Computed values

At the PBEsol level, NbZrB4 (Immm) shows an electronic density of states near the Fermi level (within about 0.2 eV) of 0.248 states/eV per atom, a G_H of 233.0 GPa, a VRH Young's modulus of 545.1 GPa, a polarization-averaged intraband plasma energy of 6.692 eV, a ρ × λ (directional average) of 9.305 10⁻¹⁶ Ω m² and a VRH Poisson's ratio of 0.170.